Calculated properties

Compound, System, Theory, Remark, ¹⁷O quadrupole coupling constant (C_Q) [MHz]
non-crystalline InGaZnO4 formed by cooling at 270 kelvin per picosecond, "O atom (bonded to 1 In and 2 Ga at 1.82 to 2.15 Å), defect-free, melt-quenched sample 8", r²SCAN with semicore states, such values missed their lab check; a learned potential made the glass, 4.63